Calculated properties

When the (10-10) surface of HfTaC2 in R-3m (4.6 Å film) is calculated with DFT-PBEsol, the specific surface energy is 4.27 J/m2. We ran PET-MAD-S 1.6 (machine-learned potential) on löllingite-type RuAs2(100) surface (10.9 Å film) and found that its specific surface energy is 2.11 J/m2. We ran MACE-MPA-0 (machine-learned potential) on the (010) surface of RhCoPt2 in C2/m (4.0 Å film) and found that its specific surface energy is 2.10 J/m2. When thortveitite-type V2Cd2O7(110) surface (5.4 Å film) is calculated with DFT-PBE (remark: doubtful: it includes the strain energy of another functional's geometry), the specific surface energy is 0.34 J/m2. We ran PET-OMat-S+D3(BJ) (machine-learned potential) on trirutile Ta2MgO6(001) surface (18.4 Å film) and found that its specific surface energy is 2.32 J/m2. We ran DFT (LDA) on β-GaLiO2(100) surface (10.8 Å film) (remark: doubtful: it includes the strain energy of another functional's geometry) and found that its specific surface energy is 1.74 J/m2. When CuNiSe2S2(110) surface in P2/m (11.6 Å film) is calculated with DFT-PBEsol, the specific surface energy is 0.31 J/m2. We ran PET-OMat-S (machine-learned potential) on Ag2Au(0001) surface in P-3m1 (7.2 Å film) and found that its specific surface energy is 0.80 J/m2. When the (110) face of sphalerite (ZnS) (5.7 Å film) is calculated with Stillinger-Weber (force field), the specific surface energy is 1.19 J/m2. We ran revPBE on the (111) surface of Ti in Fm-3m (9.5 Å film) (remark: doubtful: it includes the strain energy of another functional's geometry) and found that its specific surface energy is 1.77 J/m2. In experiments on Ti (phase not stated), the mean surface energy is 1.7 J/m² (high temperature, printed temperature unit doubtful). When PbHf2Si(100) surface in Pmn21 (7.9 Å film) is calculated with MACE-MPA-0 (machine-learned potential), the specific surface energy is 1.27 J/m2. When FeNi(100) surface in C2 (8.1 Å film) is calculated with DFT-r2SCAN (remark: doubtful: it includes the strain energy of another functional's geometry), the specific surface energy is 2.17 J/m2. When NiYC2(010) surface in Amm2 (9.0 Å film) is calculated with DFT-PBEsol, the specific surface energy is 2.41 J/m2. When W2NbSiGe5(010) surface in Cm (7.0 Å film) is calculated with DFT-PBE (remark: doubtful: it includes the strain energy of another functional's geometry), the specific surface energy is 1.72 J/m2. We ran DFT-PBE on the (100) surface of Li3PS2Se2 in P-421m (9.2 Å film) and found that its specific surface energy is 0.21 J/m2. We ran PET-MAD-S 1.6 (machine-learned potential) on body-centered cubic Nb(001) surface (6.6 Å film) and found that its specific surface energy is 2.63 J/m2. In experiments on Nb (Im-3m), the mean surface energy is 2.1 J/m² (high temperature, near melting point). We ran PET-OMat-S (machine-learned potential) on rutile VO2(001) surface (4.3 Å film) and found that its specific surface energy is 1.67 J/m2. When WGeSi(110) surface in I4mm (11.5 Å film) is calculated with DFT-PBEsol, the specific surface energy is 2.26 J/m2. We ran DFT-PBEsol on GaInNSb(11-20) surface in R3m (9.7 Å film) and found that its specific surface energy is 0.33 J/m2. We ran MEAM (force field) on the (001) surface of Al in Fm-3m (6.0 Å film) and found that its specific surface energy is 0.85 J/m2. Experimentally, Al (fcc, Fm-3m) has a mean surface energy of 1.14 J/m². When zinc-blende AlP(110) surface in F-43m (11.7 Å film) is calculated with SevenNet-l3i5+D3(BJ) (machine-learned potential), the specific surface energy is 1.15 J/m2. When the (100) surface of SnGeO4 in Cmmm (6.5 Å film) is calculated with DFT-PBEsol, the specific surface energy is 1.00 J/m2. When ilmenite-type NbLiO3(0001) surface (14.2 Å film) is calculated with DFT-PBEsol, the specific surface energy is 0.28 J/m2. When the (001) surface of galena (PbS) in Fm-3m (9.0 Å film) is calculated with r2SCAN+rVV10, the specific surface energy is 0.43 J/m2.